Simulation summary

Q: What does DFT-HSE06 give for Fe6Al3VSi2 in Cmmm?
A: The ΔE_f is 0.01 eV per atom.

Q: What does optB86b-vdW give for PbSrSeO6 in No. 149?
A: The ΔE_f is -1.43 eV per atom.

Q: What does DFT-HSE06 give for intermetallic NbMo5Pt2 in No. 115 (remark: doubtful: it includes the strain energy of another functional's geometry)?
A: The ΔE_f is -0.14 eV per atom.

Task: estimate the DFT-r2SCAN result for AuCd-type PtNb.
Answer: ΔE_f -0.69 eV per atom